Calculated properties

Within r2SCAN+rVV10, rhombohedral graphite (C) is found to have a relative energy (diamond lattice taken as zero) of -67.53 meV per atom.